Calculations on the reaction SiH2Cl2* → SiH2Cl* + Cl* on Si-terminated TaSi2(10-12) precovered with 17.7 Ta per nm² (1.53 nm² cell) with rev-vdW-DF2 (remark: this method missed its lab check on clean surfaces' barriers; the surface itself rearranges; an adsorbed state may be short-lived; it may split as it lands; the layer has a lower arrangement that the search missed; further bonds break past the saddle) yield an Ea from the adsorbed reactant of 0.02 eV.
With r²SCAN, we obtain for Al on Ga's site next to B on Ga's site in wurtzite GaN [P63mc] (charge +1, Cs symmetry, local vibrational mode: the 8th highest of 10 found about its light atoms, in a phonon gap) (remark: further local modes may be missing) a fractional contribution to the kinetic energy of the mode from one nitrogen atom located 1.54 Å from the defect boron of 0.24, a fractional contribution of the defect's boron atom to the kinetic energy of the mode of 0.19, a kinetic energy distribution (KED) fraction for the more strongly contributing of 2 N atoms located 1.53 Å from the defect B of 0.19 and a kinetic energy distribution (KED) fraction for the more weakly contributing of 2 N atoms located 1.53 Å from the defect B of 0.17.
With HSE06 at r²SCAN's lattice, we obtain for Ga on As's site next to interstitial H in zinc-blende GaAs [F-43m] (charge -1, Cs symmetry, local vibrational mode: the highest of 3, an asymmetric Ga-H-Ga stretch) (remark: the cell may be too small; rough, as the stretch pulls hard on its neighbours) a harmonic frequency calculated in the 64-atom host supercell with one k-point of 1812 cm⁻¹.
Calculations on F-43m InSb containing 4.5×10²⁰ cm⁻³ of Cd_In defects (3.12% of In sites) (host at its undoped r2SCAN+rVV10 lattice constants, with regularly spaced neutral dopants) with r²SCAN (remark: the same calculation in HSE06 missed its lab check) yield a relative change in the optical effective mass due to spin-orbit coupling for the undoped host at the same hole density in the rigid-band approximation of 25 %.
Calculations on the reaction Rh(C2H4)2(acac)* → Rh(C2H4)2* + acac* on Rh(211) precovered with 5.6 Al per nm² (1.78 nm² cell, acac: acetylacetonate) with harmonic transition-state theory on r²SCAN+rVV10//rev-vdW-DF2 (remark: the same calculation in rev-vdW-DF2 missed its lab check on clean surfaces' barriers; it may split as it lands; the slab's lower magnetic state isn't used; may be too fast, as any rise to the separated fragments isn't counted) yield a log10 of the rate constant of the forward reaction in s⁻¹ at 200 °C of 10.8, a log10 of the rate constant of the forward reaction in s⁻¹ at 300 °C of 11.0 and a log10 of the rate constant of the forward reaction in s⁻¹ at 400 °C of 11.2.
Calculations on an Ti atom dissolved interstitially in amorphous HfSiO4 (averaged over cells with only the lowest-energy site of each counted) with DD-PBE0 on r²SCAN geometries (remark: not checked against measurements; a learned potential made the glass; this method may prefer other sites) yield a (3+/2+) level relative to the valence band maximum of 4.36 eV and a (2+/0) level relative to the valence band maximum of 5.21 eV.
Calculations on Y on Al's site next to interstitial O in alpha-Al2O3 [R-3c] (charge -1, spin 1/2, about C1 symmetry, nucleus: Al with 7 O at 1.85 to 2.13 Å, 2.0 Å from the atom with the most spin) with DD-PBE0 on HSE06 geometries (remark: this charge is never the stable one) yield an e²qQ/h of ²⁷Al of 3.05 MHz and a ∫(ρ↑ − ρ↓) dV over the atom's Voronoi cell of -0.008 electrons.
With HSE, we obtain for interstitial Ge near the interface of HfO2/SiO2 on Si0.75Ge0.25(001) strained to Si (7.0 Å into the Si0.75Ge0.25 from interface 4, the lower (001) face of Si0.75Ge0.25 against SiO2, bonded to 2 Ge + 4 Si at charge +2, bonded to 3 Si at charge -2) (remark: one site in one model; this method missed its lab check) an effective correlation energy U_eff at charge state +1 of -0.49 eV and an effective correlation energy U_eff at charge state 0 of 0.81 eV.
With r²SCAN, we obtain for migration of the P interstitial in cubic TaC [Fm-3m, cubic] (P substitutional on a C site by kick-out in the ground state, highest saddle of 3D migration, P coordinated by 2 C) a closest P-C contact of 1.66 Å, a separation of the phosphorus atom from the closest ideal P-neighboring carbon lattice site of 1.13 Å and a P hop length of 1.23 Å.
With RPBE, we obtain for Mo substituting on the Cu site at the (211) twin interface in the θ phase CuAl2 (solute concentration at the boundary of 1 atom/0.74 nm²) (remark: not checked against measurements) a lowest segregation energy, referenced to a substitutional site in bulk CuAl2 (negative values favour segregation) of -0.63 eV.
With PBEsol on r²SCAN geometries, we obtain for an Rh atom dissolved interstitially in amorphous ZnSnO3 (total charge +3, EF halfway between the band edges, sample mean over cells with the metal at each cell's lowest-energy site) (remark: not checked against measurements; a learned potential made the glass) a solution energy relative to bulk Rh of -0.67 eV and a formation energy with μ_Rh set to the energy of an isolated Rh atom of -7.35 eV.
With r²SCAN, we obtain for an H on metal at interstitial H (charge -1) in amorphous mixed oxide of indium, gallium and zinc in the atomic proportions 4:1:1 (remark: such values missed their lab check, which had only other elements; a learned potential made the glass; some sites aren't minima in HSE06; some sites include a lasting rearrangement of the glass; most sites probably have a lower form) a mean magnitude of the nuclear quadrupole coupling constant C_Q of ²H over the 10 sites bonded to 1 In and 1 Zn of 0.059 MHz.
Calculations on Hf on Si's site next to interstitial F in α-quartz SiO2 [P3221] (net spin 0 μB at charge +1 and 1 μB at charge 0, in a metastable form at charge 0) with DD-r²SCAN (remark: it has rearranged away from the named sites; the same atoms are lower as another defect) yield a (+/0) level relative to the valence band maximum of 2.25 eV and a (+/0) level's depth below the conduction band minimum of 8.33 eV.
With HSE06 on r²SCAN geometries, we obtain for a Ga atom (bonded to 4 O at 1.82 to 1.94 Å) in a-Ga-Zn-O (cation ratio Ga:Zn = 5:1) (defect-free quenched configuration #6) (remark: such values missed their lab check; a learned potential made the glass) a nuclear quadrupole coupling constant C_Q of ⁷¹Ga of -24.7 MHz.
Calculations on a Rh_{Ti} center in tetragonal SrTiO3 [I4/mcm, tetragonal] (net spin moment: 2 μB for charge +1, 1 μB for charge 0) with HSE (remark: depends on the cell's size; may include a distortion of the host itself; such values missed their lab check) yield a Franck–Condon shift dFC in charge state +1, from the geometry of charge state 0 of 0.84 eV, a Huang-Rhys parameter for charge state +1, from the relaxed geometry of charge state 0 of 17, a ħΩ (charge +1, +1/0 configuration coordinate) of 39 meV, a Franck–Condon shift dFC in charge state 0, from the geometry of charge state +1 of 0.89 eV, a Huang-Rhys parameter for charge state 0, from the relaxed geometry of charge state +1 of 18 and a ħΩ (charge 0, +1/0 configuration coordinate) of 40 meV.
Calculations on Sn diffusion via vacancies in hexagonal WC [P-6m2, hexagonal] (occupying the C lattice site, associated with a missing C atom) with r²SCAN yield a Bader charge of Sn in the lowest-energy configuration of -0.16 e, a magnetic moment of Sn in the lowest-energy state of 0 μ_B, a ΔV_rel (ground state) of 18.9 Å^3, a minimum Sn-W distance in the ground state of 2.42 Å and a minimum Sn-C distance in the ground state of 2.95 Å.